First-principles data

Within vdW-DF3-opt2, the (001) surface of Zr2O [P42/mnm] (4.9 Å film) is found to have a work function φ of 3.57 eV.